BEEF-vdW gives TaCoNi in Cmcm a formation enthalpy of -0.24 eV per atom.

DFT-r2SCAN predicts that MoCu in R-3m has a formation enthalpy of 0.38 eV per atom.